Simulation summary

Q: What does r2SCAN shifted to the HSE06 gap+SOC give for BiRbGeO₄ (P2₁/m, no. 11)?
A: The long-wavelength limit of the optical refractive index n∞ is 1.84, the electronic part of the relative permittivity (εel) is 3.40, the refractive index at a wavelength of 589 nm is 1.89, the long-wavelength birefringence is 0.068, the birefringence (λ = 589 nm) is 0.080 and the Abbe no. is 23.

Q: What does r2SCAN shifted to the HSE06 gap give for NpLiNaS₃ (P2₁/m, no. 11)?
A: The long-wavelength limit of the optical refractive index n∞ is 2.28, the electronic part of the relative permittivity (εel) is 5.20, the refractive index at a wavelength of 589 nm is 2.45, the long-wavelength birefringence is 0.193, the birefringence (λ = 589 nm) is 0.278 and the direct absorption onset at α = 1 μm⁻¹ is 2.54 eV.

Q: What does r2SCAN+rVV10 shifted to the HSE06 gap give for tetragonal K₂TeBr₆?
A: The long-wavelength limit of the optical refractive index n∞ is 2.21, the electronic part of the relative permittivity (εel) is 4.88, the refractive index at a wavelength of 589 nm is 2.42, the long-wavelength birefringence is 0.020, the birefringence (λ = 589 nm) is 0.027 and the Abbe no. is 6.1.

Task: estimate the r2SCAN shifted to the HSE06 gap result for Bi₂W₃O₁₆Te₂ (C2/c, no. 15).
Answer: long-wavelength limit of the optical refractive index n∞ 2.27, electronic part of the relative permittivity (εel) 5.13, refractive index at a wavelength of 589 nm 2.35, long-wavelength birefringence 0.070, birefringence (λ = 589 nm) 0.083 and Abbe no. 20

Task: estimate the r2SCAN shifted to the HSE06 gap result for GaNaGe (P6₃/mmc, no. 194).
Answer: long-wavelength limit of the optical refractive index n∞ 4.52, electronic part of the relative permittivity (εel) 20.4, refractive index at a wavelength of 589 nm 3.30, long-wavelength birefringence 1.129, birefringence (λ = 589 nm) 2.430 and direct absorption onset at α = 1 μm⁻¹ 0.99 eV

Task: estimate the r2SCAN shifted to the HSE06 gap result for Cd₃GeO₅ (P4/nmm, no. 129).
Answer: long-wavelength limit of the optical refractive index n∞ 2.01, electronic part of the relative permittivity (εel) 4.06, refractive index at a wavelength of 589 nm 2.12, long-wavelength birefringence 0.005, birefringence (λ = 589 nm) 0.004 and direct absorption onset at α = 1 μm⁻¹ 2.71 eV

Task: estimate the r2SCAN+rVV10 shifted to the HSE06 gap result for C6H9CdCl2N3S (P-1).
Answer: long-wavelength limit of the optical refractive index n∞ 1.80, electronic part of the relative permittivity (εel) 3.23, refractive index at a wavelength of 589 nm 1.84, long-wavelength birefringence 0.249, birefringence (λ = 589 nm) 0.283 and Abbe no. 23

Task: estimate the r2SCAN+U+rVV10 shifted to the HSE06 gap result for Rb2VBr6 (Immm).
Answer: long-wavelength limit of the optical refractive index n∞ 2.14, electronic part of the relative permittivity (εel) 4.58, refractive index at a wavelength of 589 nm 2.95, long-wavelength birefringence 0.117, birefringence (λ = 589 nm) 0.156 and direct absorption onset at α = 1 μm⁻¹ 1.81 eV

Task: estimate the r2SCAN+rVV10 shifted to the HSE06 gap result for Ca₂Ba₂Sb₂Se (I4/mmm, no. 139).
Answer: long-wavelength limit of the optical refractive index n∞ 2.93, electronic part of the relative permittivity (εel) 8.56, refractive index at a wavelength of 589 nm 3.74, long-wavelength birefringence 0.152, birefringence (λ = 589 nm) 0.125 and direct absorption onset at α = 1 μm⁻¹ 1.12 eV

Task: estimate the r2SCAN shifted to the HSE06 gap result for NbBiO₄ (C2, no. 5).
Answer: long-wavelength limit of the optical refractive index n∞ 2.21, electronic part of the relative permittivity (εel) 4.87, refractive index at a wavelength of 589 nm 2.28, long-wavelength birefringence 0.273, birefringence (λ = 589 nm) 0.314 and Abbe no. 22

Task: estimate the r2SCAN+rVV10 shifted to the HSE06 gap result for ordered W₀.₇₅Mo₀.₂₅Se₂ (P-6m2, no. 187).
Answer: long-wavelength limit of the optical refractive index n∞ 3.49, electronic part of the relative permittivity (εel) 12.2, refractive index at a wavelength of 589 nm 4.31, long-wavelength birefringence 0.690, birefringence (λ = 589 nm) 1.460 and direct absorption onset at α = 1 μm⁻¹ 1.91 eV

Q: What does r2SCAN+U shifted to the HSE06 gap give for CeLi₂NaI₆ (R3, no. 146)?
A: The long-wavelength limit of the optical refractive index n∞ is 1.85, the electronic part of the relative permittivity (εel) is 3.41, the refractive index at a wavelength of 589 nm is 1.89, the long-wavelength birefringence is 0.003, the birefringence (λ = 589 nm) is 0.003 and the Abbe no. is 32.